- rhombohedral Zn₂Zr₃La₂ (R3m), (11-20)-oriented surface, 5.1 Å film: vdW-DF-cx work function 2.35 eV